DFT results

According to DFT-PBEsol, Al13P2 (R-3m) has a mean density of states in a window of roughly ±0.4 eV centred on EF of 0.345 states/eV per atom.